DFT results

1. cubic Pb3SnTe4 in Pm-3m, #221: r2SCAN+rVV10 G-modulus 28 GPa, Young's modulus E 70 GPa
2. LiAlGeSiN4 in I-4: G0W0 with spin-orbit coupling calculated E_gap 5.13 eV
3. orthorhombic niobium(V) oxide in Pba2, #32: r2SCAN total magnetic moment per atom 0.00 μ_B/atom
4. RbKSn2O3 in R-3m, (0001) surface: r2SCAN valence band maximum below the vacuum level 2.81 eV
5. chalcopyrite CuGaTe2 in I-42d: HSE06 atomic volume 27.6 Å^3/atom
6. tetragonal InNb2S2Ta7 in P4/mmm, #123: r2SCAN atomic volume 19.4 Å^3/atom
7. Mg4MnTaN6 in C2/m, (132) surface: r2SCAN E_ads(Cl) from r2SCAN -1.52 eV
8. W3Os2SiC in Fd-3m: PBEsol total magnetic moment per atom 0.00 μ_B/atom
9. monoclinic F7In2Tl in C2/m, #12: r2SCAN+rVV10 total magnetic moment per atom 0.00 μ_B/atom
10. monoclinic BiCo3Sn2TaTiV in Cm, #8: r2SCAN ρ 9.75 g/cm^3, E_hull (compound itself excluded from the hull) 79 meV atom⁻¹, E_coh 4.66 eV/atom
11. Ag8Zn15Al8Sn2Te31 in P1: HSEsol calculated E_gap 0.42 eV
12. V5As4 in I4/m: r2SCAN (remark: the magnetic order is undecided) total magnetic moment per atom 0.00 μ_B/atom
13. tetragonal Ge2Ni2Pd in P4/nmm, #129: r2SCAN total magnetic moment per atom 0.00 μ_B/atom
14. Mg2Cd2OF6 in Fd-3m, (211) surface: r2SCAN+rVV10 surface energy 1.29 J/m2
15. Na2ZnSiSe3S in P1: r2SCAN+rVV10 G-modulus 15 GPa, Young's modulus E 40 GPa
16. rhombohedral Co11Ir2 in R-3m, #166: r2SCAN ρ 11.35 g/cm^3, E_coh 5.04 eV/atom, density of states at the Fermi energy 0.72 per eV per atom
17. orthorhombic B2NbTa in Pmn21, #31: r2SCAN G-modulus 218 GPa, Young's modulus E 523 GPa
18. orthorhombic Ag47BiS24 in Amm2, #38: r2SCANh atomic volume 21.0 Å^3/atom
19. tetragonal Ga3Ge4Ru4 in P-4c2, #116: r2SCAN (remark: the magnetic order is undecided) largest atomic magnetic moment 0.15 Bohr magnetons, μ0M 0.02 T, abs(P(EF)) 6 %
20. cubic AgRh2Se4 in Fd-3m, #227: r2SCAN+rVV10 heat of formation -0.42 eV/atom
21. Li12Al13O26 in P-1: r2SCAN G-modulus 101 GPa, Young's modulus E 247 GPa
22. Nb3Cu2Tl2 in P4/mmm: r2SCAN+U G-modulus 24 GPa, Young's modulus E 67 GPa
23. orthorhombic Pd9Si2 in Pnma, #62: r2SCAN total magnetic moment per atom 0.00 μ_B/atom
24. trigonal Cu2ScSe2Te2Y in P3m1, #156, H interstitial defect: r2SCAN, against HSE06's band edges depth of the donor charge transition level from the CBM 1.13 eV, acceptor ionization energy ΔEA from the valence band edge 0.23 eV, trap depth of the deepest defect level, relative to the nearest band edge 0.23 eV, ΔE_form(H_i, q = +1) at the VBM 1.46 eV